Simulation summary

DD-r2SCANH with spin-orbit coupling run on Zn2PtO4 (Imma) finished: computed band gap = 2.8 eV
r2SCAN+U run on Ca4Mn3O9 (Imm2) finished: net magnetization = 0.0 μ_B/atom
r²SCAN run on Li2MgTiO4 (I-4m2) finished: formation enthalpy = -2.9 eV atom⁻¹
r²SCAN run on ScAuIn (P-62m), NM calculation finished: G = 55 GPa, tensile modulus = 140 GPa